First-principles data

| Compound | Space group | System | Method | Remark | Result |
|---|---|---|---|---|---|
| hexagonal NbPd6Ta | P-6m2 | -1% biaxial strain in the (11-20) plane | r²SCAN+SOC | - | mean density of states in a window of roughly ±0.2 eV centred on EF 0.499 states/eV per atom |
| tetragonal Fe5Mn2Ti | I4/mmm | +3% biaxial strain in the (001) plane | DFT-PBEsol | doubtful: it relaxed to a cell whose proportions differ from the given one's by over 8% | mean density of states in a window of roughly ±0.2 eV centred on EF 1.218 states/eV per atom; spin polarization near the Fermi level -18.26 %; maximum local spin moment 1.639 Bohr magnetons; strain-induced change in total energy 20.80 meV per atom; half-trace of the in-plane stress tensor (compression negative) 9.194 GPa |
| 2H-niobium diselenide | - | +1% uniaxial strain along [11-20] | r²SCAN+D3(BJ) | - | mean density of states in a window of roughly ±0.2 eV centred on EF 0.935 states/eV per atom; strain-induced change in total energy 0.840 meV per atom; σ (uniaxial, tension positive) 1.235 GPa |
| tetragonal CdGa2Ir2 | P4/mbm | on the lattice of MgIr2Ga2 | DFT-PBEsol | - | mean density of states in a window of roughly ±0.2 eV centred on EF 0.255 states/eV per atom |
| Ta3Mo5 | R32 | - | DFT (LDA) | - | mean density of states in a window of roughly ±0.2 eV centred on EF 0.839 states/eV per atom |
| TiRh7 | Fm-3m | -1% biaxial strain in the (110) plane | DFT-r2SCAN | doubtful: the k-mesh, or the interpolation on it, may be too coarse | mean density of states in a window of roughly ±0.2 eV centred on EF 0.821 states/eV per atom |
| tetragonal CuGa4Ru5 | P4/mmm | - | GAM | - | mean density of states in a window of roughly ±0.2 eV centred on EF 1.144 states/eV per atom |
| trigonal Ag3Co5Ir2 | P3m1 | - | v2-sregTM | - | mean density of states in a window of roughly ±0.2 eV centred on EF 0.870 states/eV per atom; spin polarization near the Fermi level -26.39 %; maximum local spin moment 1.818 Bohr magnetons |
| Ti2Te3 | R-3 | - | MS-B86bl | - | mean density of states in a window of roughly ±0.2 eV centred on EF 0.603 states/eV per atom |
| orthorhombic Al5Pt3Ti | Imm2 | +3% uniaxial strain along [100], other dimensions held | WC | - | mean density of states in a window of roughly ±0.2 eV centred on EF 0.595 states/eV per atom |
| Ir2Pt7 | P-31m | - | DFT-HSE06 | - | mean density of states in a window of roughly ±0.2 eV centred on EF 1.250 states/eV per atom |
| monoclinic Al5As2NSb2 | Cm | at 1 GPa | DFT-PBEsol | - | mean density of states in a window of roughly ±0.2 eV centred on EF 0.097 states/eV per atom |